Mg3CdTe4 (P-43m), interstitial As, an ordered alloy, in the growth that favours it most, with chemical potentials relative to the elements of 0 eV for As / r2SCAN+rVV10 with HSE06 band edges (remark: a lower state may be missing; the guest may have taken a host atom's site; an unsure finite-size correction; not checked against measurements) / defect formation energy at the valence band maximum (q = +3): 0.22 eV
ZrSiO4 (I41/amd), Rh on Si's site / HSE / highest thermodynamically stable charge state: 2 e